Calculations on the etch step (*Si)2(*SiF)SiF → (*Si)2SiF2 + *Si (F moving from its neighbour; once the site has reacted with 1 F2) on bare Si(100) with tilted surface dimers in a p(2×2) arrangement (1.18 nm² cell) with HSE06-D3(BJ)//r2SCAN+rVV10 (remark: not checked against measurements) yield a reaction energy of 1.51 eV.

Calculations on the reaction SiHF2* → SiF2* + H* on Si-terminated TaSi2(10-12) with rev-vdW-DF2 (remark: not checked against measurements) yield a reaction energy relative to isolated adsorbed species, without coadsorbate interactions of -0.05 eV.

Calculations on surface decomposition of SiH2F2* to SiH2F* + F* on the Si termination of Mo3Si(110) with optB88-vdW//rev-vdW-DF2 (remark: not checked against measurements) yield a reaction energy relative to isolated adsorbed species, without coadsorbate interactions of 0.43 eV.

With ωB97M-V//r2SCAN+rVV10, we obtain for the etch step *Ti + *OH + HF(g) + NH3(g) → *Ti-F + H2O(g) + NH3(g) (HF turning OH into H2O, with NH3 as the proton's relay) on hydroxylated anatase TiO2(001), with 4.7 terminal OH per nm² (1.28 nm² cell) (remark: not checked against measurements) a ΔE (separated reactants → separated products) of -0.42 eV and a best-site net reaction energy including product desorption, relative to the separated reactants of -0.46 eV.

With optB88-vdW//r2SCAN+rVV10, we obtain for the reaction [C6H6N]* + Ru(cymene)(chd) → [C6H6N]Ru(cymene)* + chd (Ru(cymene)(chd) = (1,3-cyclohexadiene)(p-cymene)ruthenium) at a full inhibitor layer of aniline (bound by aniline → C6H6N* + ½ H2; 1.9 per nm²) on clean Ru(0001) (1.57 nm² cell) (remark: not checked against measurements; a spectator ligand has slipped on or left its metal) a reaction energy between isolated reactants and isolated products of -0.22 eV.

Calculations on B–O bond scission of BO* to B* + O* over Rh(111) with rev-vdW-DF2 (remark: not checked against measurements) yield a reaction energy relative to isolated adsorbed species, without coadsorbate interactions of 1.04 eV.

Calculations on the reaction O-H* + Hf(MeCp)2Me(OMe) → O-Hf(MeCp)2(OMe)* + CH4 (Hf(MeCp)2Me(OMe) = methoxo(methyl)bis(methylcyclopentadienyl)hafnium) at a full inhibitor layer of butanethiol (bound by BuSH + OH* → C4H9S* + H2O; 3.3 per nm²) on OH-terminated amorphous HfO2 (6.7 OH nm⁻²) (1.19 nm² cell) with HSE06-D3(BJ)//r2SCAN+rVV10 (remark: not checked against measurements; a surface atom is drawn up, over an unknown barrier; one patch of a glass that a learned potential made; the separated products may be too high) yield a reaction energy between isolated reactants and isolated products of -0.51 eV.

Calculations on the reaction Zr-O + H2O → Zr-OH + H-O of one molecule with one Zr-O bond in amorphous ZrSiO4 (at one 2.07 Å bond picked for a low transition state, with the attacked Zr bonded to 5 O, and the leaving O to 3 Zr at angles of 99° and 155° to the bond) with PBE0-D3(BJ) on r2SCAN+rVV10 geometries (remark: the same calculation in r2SCAN+rVV10 missed its lab check on reaction energies; a learned potential made the glass; other bonds change too; the search is unsure in glasses with a metal; the attacked bond doesn't fully break) yield a reaction energy relative to the gas-phase molecule and the pristine glass (negative = exothermic) of -1.12 eV.

Calculations on the ligand transfer O* + Hhfac → O-H* + hfac*, which hands hfac to a top Cu atom (originally bonded to 1 O) on Cu2O(111) at zero adsorbate coverage (1.24 nm² cell) with RPBE//r2SCAN+rVV10 (remark: not checked against measurements) yield a reaction energy referenced to the separated reactants of -0.31 eV and a reaction energy (from the separated reactants to the product, in the surface's lowest form found) of -0.04 eV.

With optB88-vdW//rev-vdW-DF2, we obtain for the conversion of SiH4* + Cl* to SiH3* + HCl* on the Si termination of C49-TiSi2(021) (cell axes a < c < b) (remark: not checked against measurements) a reaction energy relative to isolated adsorbed species, without coadsorbate interactions of 0.55 eV.

Calculations on the surface reaction Mo(C6H6)(NH3)(ads) → Mo(C6H6)(ads) + NH3(ads) on Mo/N-terminated β-Mo2N(001) with rev-vdW-DF2 (remark: this method puts whole depositions too far uphill; close to its periodic image, so may depend on the cell's size; the program warned about an electronic state) yield a reaction energy relative to isolated adsorbed species, without coadsorbate interactions of -0.08 eV.

Calculations on MoI2* → MoI* + I* on Mo(110) precovered with 10.7 N/nm² (1.12 nm² cell) with optB88-vdW//rev-vdW-DF2 (remark: this method puts whole depositions too far uphill; the surface itself rearranges; the layer rearranges into a lower form than its reference; the layer has a lower arrangement that the search missed) yield a reaction energy relative to isolated adsorbed species, without coadsorbate interactions of -0.08 eV.